Calculations on triclinic Pt₃Se₂S₆ [P1] with HSE06 yield an energy of formation of -0.15 eV per atom.
Calculations on hexagonal Zn₄Cu₂GeSi [P6̄m2] with MACE-MPA-0 (machine-learned potential) yield an energy of formation of 0.10 eV per atom.
Calculations on SrGeN2O8 [C2/m] with RPA@r²SCAN yield an energy of formation of -0.82 eV per atom.
Calculations on Ba3SrAsSe2I [Pm] with MS2 (remark: doubtful: it includes the strain energy of another functional's geometry) yield an energy of formation of -1.84 eV per atom.
With MS-PBEl, we obtain for HfMoGe2 [Imm2] an energy of formation of -0.15 eV per atom.
Calculations on ZrV3Ru4 [P4/mmm] with AM05 (remark: doubtful: it includes the strain energy of another functional's geometry) yield an energy of formation of -0.23 eV per atom.
With PBEsol, we obtain for Ta2ZrV2N5 [P3m1] an energy of formation of -1.30 eV per atom.
Calculations on BaAuGe3 [I4mm] with MS2 (remark: doubtful: it includes the strain energy of another functional's geometry) yield an energy of formation of -0.51 eV per atom.
With rVV10, we obtain for triclinic SnHf₂STeSe₄ [P1] an energy of formation of -0.89 eV per atom.
Calculations on triclinic SbAs₃O₄F₄ [P1] with r²SCAN+D3(BJ) yield an energy of formation of -1.76 eV per atom.
Calculations on trigonal AlGa₅As₄Sb₂ [P3m1] with WC (remark: doubtful: it includes the strain energy of another functional's geometry) yield an energy of formation of -0.23 eV per atom.
Calculations on Be2SeS [Imma] with r2SCAN (remark: doubtful: it includes the strain energy of another functional's geometry) yield an energy of formation of -0.92 eV per atom.
Calculations on cubic AlZnIrTi [F4̄3m] with r2SCAN yield an energy of formation of -0.76 eV per atom.
Calculations on Li7O2I3 [I4/mmm] with r²SCAN+D4 yield an energy of formation of -1.72 eV per atom.
Calculations on Hg3PbS3Te [Pmn21] with r2SCAN yield an energy of formation of -0.28 eV per atom.
Calculations on monoclinic Zn₄MgTe₂Se₃ [Cm] with rev-vdW-DF2 yield an energy of formation of -0.67 eV per atom.
With PET-OMAD-S (machine-learned potential), we obtain for monoclinic copper aluminum disulfide [C2] an energy of formation of -0.68 eV per atom.
Calculations on rhombohedral ZnCd₃O₄ [R3m] with PBEsol yield an energy of formation of -1.08 eV per atom.
With TPSS, we obtain for tetragonal Ir₂TaMg [P4/mmm] an energy of formation of -0.52 eV per atom.
With HSE06, we obtain for tetragonal VZr [P4/nmm] an energy of formation of 0.09 eV per atom.
With PET-OMAD-S (machine-learned potential), we obtain for rhombohedral Al₅N₂PAs₂ [R3m] an energy of formation of -0.51 eV per atom.
Calculations on orthorhombic Nb₂Ta₂AsP₃ [Pmm2] with AM05 (remark: doubtful: it includes the strain energy of another functional's geometry) yield an energy of formation of -0.95 eV per atom.
Calculations on trigonal AlLiCs₂F₆ [P3̄m1] with HSE06 (remark: doubtful: it includes the strain energy of another functional's geometry) yield an energy of formation of -3.33 eV per atom.
Calculations on rhombohedral ZrCu₂Cl₆ [R3] with HSE06+D3(BJ) yield an energy of formation of -1.39 eV per atom.